With PBEsol at r²SCAN's lattice, we obtain for substitutional O (O_Si) in c-silicon (charge -1, C2v symmetry, local vibrational mode: the highest of 2, an asymmetric Si-O-Si stretch) a harmonic vibrational frequency (64-site supercell, single k-point) of 850 cm^-1.

With r2SCAN, we obtain for a pair made of a vacant O site and a H interstitial (Va_O–H_i) in α-quartz silica (charge +1, C1 symmetry, local vibrational mode: the 2nd highest of 2 found about its light atoms, a bend or wag of H across its bond to Si, in a phonon gap) (remark: its lab check passed, but had no case like this; further local modes may be missing; may lie within the host's longitudinal optical band) a vibrational frequency in the harmonic approximation of 895 cm^-1 and a wavenumber ν̃ in the harmonic approximation (Si-30 replacing one Si-28 atom 1.47 Å away from the defect's H) of 888 cm^-1.